compound & system & functional & remark & thermodynamic charge transition level ε(-2/-3) relative to the valence band maximum of monolayer WSe2 [eV] \\
\hline
V_W near the a-HfO2/1L-WSe2 interface & in monolayer WSe2, 3.2 Å from interface 2, coordinated by 6 Se & TASK & one site in one model; the carrier is trapped on other atoms nearby; not converged with the cell's size; a broken-symmetry spin state; the same calculation in HSE06 missed its lab check & 1.12 \\